First-principles data

With r2SCAN, we obtain for Pd3Au2Sn (Cmmm) a formation energy per atom of -0.30 eV atom⁻¹.
Calculations on BaZr₄Se₈ (R-3m) with r2SCAN+rVV10 yield a formation energy per atom of -1.71 eV atom⁻¹.
Calculations on Sr3Pm2UP6 (C2/m) with r2SCAN+rVV10 yield a formation energy per atom of -1.45 eV atom⁻¹.
With r2SCAN+rVV10, we obtain for Ba₂SiSe₄ (Pnma) a formation energy per atom of -1.70 eV atom⁻¹.
With r2SCAN, we obtain for Nb8RhSi2Sb4 (I-42m) a formation energy per atom of -0.54 eV atom⁻¹.
Calculations on FrW₂O₆ (I4₁/amd) with r2SCAN+U yield a formation energy per atom of -2.25 eV atom⁻¹.
With r2SCAN+rVV10, we obtain for Ag₂AlSnTe₄ (I-4) a formation energy per atom of -0.21 eV atom⁻¹.
Calculations on SrMoAsO₆ (P312) with r2SCAN+U yield a formation energy per atom of -2.18 eV atom⁻¹.
Calculations on Sn2OF2 (C2/m) with r2SCAN+rVV10 yield a formation energy per atom of -2.04 eV atom⁻¹.
With r2SCAN+rVV10, we obtain for PdSbSe₄ (C2/m) a formation energy per atom of -0.23 eV atom⁻¹.
Calculations on PbCo(SeO3)2 (Pna21) with r2SCAN+U yield a formation energy per atom of -1.17 eV atom⁻¹.
With r2SCAN+U, we obtain for MnTiMoO₆ (P4₂nm) a formation energy per atom of -2.42 eV atom⁻¹.
With r2SCAN+rVV10, we obtain for CsAlP₂Se₇ (C2) a formation energy per atom of -0.57 eV atom⁻¹.
Calculations on Ba2CaPbSe4 (P2/m) with r2SCAN+rVV10 yield a formation energy per atom of -1.92 eV atom⁻¹.
Calculations on BaPd₁₂Ge₆ (R-3m) with r2SCAN yield a formation energy per atom of -0.53 eV atom⁻¹.
Calculations on Tl₃CdNp₂O₉ (P-3m1) with r2SCAN yield a formation energy per atom of -2.02 eV atom⁻¹.